DFT results

r2SCAN with HSE06 band edges gives interstitial Ag in HfO2 [Pca21] (remark: a lower state may be missing; less sure for a partly filled d or f shell; the carriers may be the host's own; the host's gap may be too narrow) a (3+/2+) defect level above the top of the valence band of 0.88 eV, a (3+/2+) defect level below the bottom of the conduction band of 5.20 eV, a (2+/+) defect level above the top of the valence band of 1.39 eV, a (2+/+) defect level below the bottom of the conduction band of 4.70 eV, a (+/-) defect level above the top of the valence band of 4.34 eV and a (+/-) defect level below the bottom of the conduction band of 1.74 eV.
r2SCAN with HSE06 band edges gives an interstitial W atom in hexagonal La₂O₃ (remark: a lower state may be missing; spin-orbit coupling matters here, and is left out; less sure for a partly filled d or f shell; r2SCAN misplaces the host's 4f levels; the host's gap may be too narrow) a (2+/+) defect level above the top of the valence band of 3.33 eV, a (2+/+) defect level below the bottom of the conduction band of 1.95 eV, a (+/0) defect level above the top of the valence band of 3.94 eV and a (+/0) defect level below the bottom of the conduction band of 1.34 eV.
HISS gives a complex of a C-site vacancy and a substitutional B impurity at the Si site in 4H-SiC (hexagonal C site plus cubic (k) Si site, M(q = 0) = 1 μ_B, M(q = -1) = 0 μ_B) (remark: this method missed its lab check) a (0/-) defect level above the top of the valence band of 3.10 eV and a (0/-) defect level below the bottom of the conduction band of 0.59 eV.
rev-vdW-DF2 predicts that substitutional Ta on the W site of freestanding single-layer Janus WSSe (2H phase) (remark: depends on the cell's size; such values missed their lab check) has a (+/0) defect level above the top of the valence band of -0.27 eV, a (+/0) defect level below the bottom of the conduction band of 2.02 eV and a (+1/0) transition level referenced to vacuum of -5.91 eV.
DD-r2SCAN gives the B self-interstitial in c-BN (energetically preferred configuration in each charge state) (remark: not checked against measurements) a (3+/+) defect level above the top of the valence band of 2.55 eV, a pressure coefficient of the energy separation from the VBM up to the (+3/+1) level of 10 meV/GPa and a pressure coefficient of the (+3/+1) transition level relative to the conduction band, as depth below the CBM of -6 meV/GPa.
r2SCAN+rVV10 with spin–orbit coupling gives substitutional OH on the Te site in a freestanding 2H-MoTe₂ monolayer (remark: the same atoms are lower as another defect; such values missed their lab check) a (+/0) defect level above the top of the valence band of 0.62 eV, a (+/0) defect level below the bottom of the conduction band of 0.42 eV, a (+1/0) transition level referenced to vacuum of -4.33 eV, a (0/-) defect level above the top of the valence band of 1.07 eV, a (0/-) defect level below the bottom of the conduction band of -0.03 eV and a (0/-1) transition level referenced to vacuum of -3.88 eV.
r2SCAN with HSE06 band edges gives a substitutional P impurity at the Hf site in tetragonal HfSiO₄ [I4₁/amd] (remark: the host's gap may be too narrow; this method missed its lab check) a (+/-) defect level above the top of the valence band of 2.68 eV, a (+/-) defect level below the bottom of the conduction band of 4.56 eV, a (-/2-) defect level above the top of the valence band of 6.07 eV, a (-/2-) defect level below the bottom of the conduction band of 1.18 eV, a (2-/3-) defect level above the top of the valence band of 6.35 eV and a (2-/3-) defect level below the bottom of the conduction band of 0.89 eV.
DD-RSH-CAM + a hydrogenic model with r2SCAN's band mass gives a substitutional Ge impurity at the In site in rhombohedral ZnInGaO₄ [R3m] (remark: the host's gap may be too wide; this method missed its lab check) a (+/0) defect level above the top of the valence band of 4.44 eV and a (+/0) defect level below the bottom of the conduction band of 0.03 eV.
hybrid DFT (HSE06) gives a substitutional I impurity at the Se site in 2H-WSe₂ (remark: this method missed its lab check) a (+/0) defect level above the top of the valence band of 1.23 eV and a (+/0) defect level below the bottom of the conduction band of 0.29 eV.
G0W0@r2SCAN + r2SCAN relaxation energies predicts that W on Zr's site in monoclinic ZrO2 [P21/c] (remark: spin-orbit coupling matters here, and is left out; less sure for a partly filled d or f shell; the host's gap may be too narrow; not converged with the cell's size; not checked against measurements) has a (2+/+) defect level above the top of the valence band of 2.93 eV.
rev-vdW-DF2 predicts that Hf-substitutional Si in freestanding ML 1T-HfS₂ (remark: such values missed their lab check) has a (0/-) defect level above the top of the valence band of 1.15 eV, a (0/-) defect level below the bottom of the conduction band of 0.07 eV, a (0/-1) transition level referenced to vacuum of -5.37 eV, a (-/2-) defect level above the top of the valence band of 1.57 eV, a (-/2-) defect level below the bottom of the conduction band of -0.35 eV and a (-1/-2) transition level referenced to vacuum of -4.95 eV.
DFT (r2SCAN) gives a substitutional Nb impurity at the Si site in β-Si₃N₄ [P6₃/m] (energetically preferred configuration in each charge state) (remark: not checked against measurements) a (0/-) defect level above the top of the valence band of 3.34 eV, a pressure coefficient of the energy separation from the VBM up to the (0/-1) level of 9 meV/GPa and a pressure coefficient of the (0/-1) transition level relative to the conduction band, as depth below the CBM of 6 meV/GPa.